Simulation summary

the intermediate in the aqueous cleavage of the Si-H bond of Si(SiH3)(SnH3)(OH)-H (a cluster model of SiGeSn) by F⁻ (3 further explicit waters, etchant at 1 mol/L, associative path; at this point: adduct) was studied in B3LYP-D4/C-PCM, where its length of the Si–H bond to the leaving group equals 1.541 Å, its new-bond length d(Si–F) equals 1.826 Å and its angle θ between the newly formed bond and the bond to the leaving group (LG) equals 175 degrees. Within ωB97X-D3(BJ), the vapor-phase conversion of Ir(CH2CHCH2)(CO)2 into IrH(CH2CHCH2)(SiH3)(CO)2 via SiH4 oxidative addition is found to have a Si···H separation in the product after cleavage of this bond of 2.53 Å, a Mayer bond order (MBO) of the cleaved Si–H bond in the product of 0.11, a r_Ir–Si (new bond, product geometry) of 2.38 Å, a Mayer bond order of the new Ir-Si bond in the product of 0.78, a r_Ir–H (new bond, product geometry) of 1.62 Å and a Mayer bond order of the new Ir-H bond in the product of 0.75.